PBEsol on HSE06 geometries gives the Va(Si)–Sn(Ge) complex in zinc-blende Si0.5Ge0.5 (an ordered alloy, charge -1, spin 1/2, about Cs symmetry, nucleus: Si with 4 Ge at 2.39 to 2.40 Å, 7.14 Å from the atom with the most spin, mean of 2 alike) (remark: sensitive to the k-mesh; the isotropic part lacks core polarization) a Si-29 contact hyperfine constant of -3.23 MHz and a ²⁹Si dipolar hyperfine coupling T (A∥ = a_iso + 2T) of -1.80 MHz.
DD-PBE0 on HSE06 geometries gives vanadium at the silicon position in 3C-SiC in F-43m, No. 216 (3C polytype, charge 0, spin 1/2, about D2d symmetry, nucleus: Si with 4 C at 1.89 Å, 4.36 Å from the atom with the most spin, mean of 4 alike) (remark: the isotropic part lacks core polarization) a Si-29 contact hyperfine constant of -0.91 MHz and a ²⁹Si dipolar hyperfine coupling T (A∥ = a_iso + 2T) of -0.21 MHz.